First-principles data

With DFT-PBEsol, we obtain for monoclinic Ni₂GaS₃(0 1 0) surface (Cc) (5.4 Å slab) a surface energy of 0.7 J/m².